crystal; symmetry; method; reflectivity at 450 nm [%]; reflectivity at 550 nm [%]; reflectivity at 633 nm [%]; reflectivity at 650 nm [%]
Tm2OsB6; Pbam; r²SCAN; 44; 45; 44; 43